Computed values

Pb4Te3Se (Pm-3m) / LDA (remark: doubtful: the cell and its end members may not have kept one structure) / mixing energy relative to PbSe and PbTe in the Fm3̄m structure 23.24 meV per atom